| Formula | Space group | System | Method | Remark | Result |
|---|---|---|---|---|---|
| a parallel bilayer of GaS in AbbA AbbA stacking | - | at +4% biaxial strain, sites lettered from the bottom, anions in capitals | DFT-LDA | not checked against measurements | relative stacking energy (AbbA BccB set to zero) 66.60 meV per unit cell; distance from the top atomic plane of the lower layer to the bottom atomic plane of the upper layer 3.737 Å |
| amorphous In-Ga-Zn-O (In:Ga:Zn = 1:4:1) | - | In atom (bonded to 5 O; 3.93 Å from the defect) at an O vacancy (charge 0; the missing O was bonded to 3 Ga; nearest metals Ga at 1.5 Å, Ga at 1.7 Å, Ga at 2.5 Å, Ga at 3.3 Å and Ga at 3.5 Å) | HSE06 on r2SCAN geometries | such values missed their lab check, which had only other elements; a learned potential made the glass | ¹¹⁵In quadrupolar coupling constant C_Q 123 MHz |
| gas-phase reaction SiH2I2 + CH3SH → SiH2ISCH3 + HI | - | - | transition-state theory with Eckart tunneling on CCSD(T)//ωB97X-D3(BJ) | the same calculation in ωB97M-V missed its lab check on rates; part of the path wasn't followed, so the barrier may be higher; its basis overbinds saddles with such heavy atoms, so the barrier is probably too low | log₁₀ of the second-order rate constant (cm³ molecule⁻¹ s⁻¹) in the infinite-pressure limit at 100 °C -25.3; log₁₀ of the second-order rate constant (cm³ molecule⁻¹ s⁻¹) in the infinite-pressure limit at 200 °C -23.0; log₁₀ of the second-order rate constant (cm³ molecule⁻¹ s⁻¹) in the infinite-pressure limit at 300 °C -21.5; log₁₀ of the second-order rate constant (cm³ molecule⁻¹ s⁻¹) in the infinite-pressure limit at 400 °C -20.4 |
| the (22-43)[1-100] symmetric tilt grain boundary in hcp Zr | - | - | LAK + Landauer transport | the same calculation in r2SCAN missed its lab check; may depend on the cell's size | resistance-area product 2.77 fΩ m²; mean electron reflectivity 57.4 %; Landauer conductance per unit cross-sectional area 0.2075 ×10¹⁵ S/m² |
| gaseous AlF2Cl | - | name: chlorodifluoroaluminium | G0W0@ωB97X-D3(BJ)//ωB97X-D3(BJ) | - | negative of the energy of occupied level 1 relative to vacuum, counted from the highest, degenerate levels grouped 12.9 eV |
| h-boron nitride | No. 194 | oxygen-on-nitrogen substitution, total magnetization (μB): 0 for q = +1, 1 for q = 0 | HISS | - | ΔQ in the one-dimensional configuration coordinate diagram (+1/0) 2.05 amu^½ Å; max. atomic displacement, +1/0 0.36 Å |
| ordered Hf0.5Zr0.5O2 | No. 7 | complex of a lanthanum-on-zirconium substitution and an oxygen-site vacancy, O site, 1 Hf + 2 Zr neighbours at a mean 2.11 Å, net moment 1 μB at charge -2 and 0 μB at charge -3 | HISS | one charge is never the lowest (negative U) | ΔQ in the one-dimensional configuration coordinate diagram (-2/-3) 2.65 amu^½ Å; max. atomic displacement, -2/-3 0.16 Å |
| molybdenum mononitride | No. 62 | Be impurity, rich limits from the elemental reference phases or the onset of spontaneous vacancy formation, neglecting secondary compound phases | r²SCAN | this method missed its lab check; the perfect host can distort, which makes this less sure; this route is in doubt | activation energy for Mo-vacancy-mediated diffusion at equilibrium under Mo-rich conditions, referenced to the most stable site 2.94 eV; equilibrium activation energy for diffusion by the Mo vacancy mechanism, relative to its most stable site (N-rich limit) 1.91 eV |
| bond scission in SiH3CH3* to give CH3* and SiH3* on Si-terminated NbSi2(10-12) with a pre-existing I adlayer of 5.2 atoms per nm² | - | simulation cell of 1.53 nm² in the surface plane | r2SCAN+rVV10//rev-vdW-DF2 | not checked against measurements; the surface itself rearranges; an adsorbed state may be short-lived; the layer rearranges into a higher form than its reference, and a lower one may exist | reaction energy at infinite separation of the adsorbed species -0.65 eV |
| (10-10)-oriented AlN whose outermost Al atoms each carry one OH and whose outermost N atoms each carry one H | - | surface O atom (bonded to H and Al, and to Si of the adsorbate; donating an H bond to O; level with the adsorbate-free surface's top heavy atom) beside intact adsorbed SiH2Cl2, 1.08 nm⁻² coverage | r2SCAN+rVV10 | the surface is metastable, as it has a lower form | O-H bond distance 1.08 Å; O-Al bond distance 1.81 Å; d(O–Si_ads) 1.71 Å; H···O hydrogen-bond length (as donor) 1.38 Å |
| H2 adsorbed on Rh(211) precovered with 7.5 O per nm² | - | 1.07 nm² cell | optB88-vdW//rev-vdW-DF2 | the same calculation in rev-vdW-DF2 missed its lab check on clean surfaces | ΔE_ads (negative for stable adsorption) -0.23 eV |
| amorphous In-Ga oxide (In:Ga = 1:2) | - | O atom (bonded to 1 In and 2 Ga; 2.57 Å from the defect) at an O vacancy holding one H (charge -1; as H on metal; the missing O was bonded to 3 Ga; nearest metals Ga at 2.0 Å, Ga at 2.0 Å, Ga at 2.6 Å, In at 3.2 Å and Ga at 3.3 Å) | r²SCAN | not checked against measurements; a learned potential made the glass; metals trap two of the electrons, and in HSE06 such forms are almost never as stable as charge +1; without the cell's charged background, about 0.2 eV higher per unit of positive charge; with the core hole its sign may differ | initial-state oxygen 1s core-electron binding energy minus its mean value in the film without defects -0.17 eV; ΔEB(O 1s, initial state) with respect to the same site in the defect-free cell -0.37 eV |